{"formula": "RbMgBi", "sg": "P4/nmm", "xc": "DD-RSH-CAM", "theoretical band gap Eg [eV]": 0.98}